We ran py-sc-fermi on beta-Ga2O3 (space group C2/m) (density: 18, kelvin: 300, masses: electron 0.26 hole 7.56) and found that its log10 of the free holes per cm³ at 300 K is 17.9.
We ran py-sc-fermi on Zn₃BeTe₄ (space group P-43m, #215) (density: 18, kelvin: 300, masses: electron 0.59 hole 1.72) and found that its log10 of the free holes per cm³ at 300 K is 17.8.
We ran py-sc-fermi on B4 ZnO (density: 18, kelvin: 300, masses: electron 0.2 hole 2.94) and found that its log10 of the free holes per cm³ at 300 K is 12.7.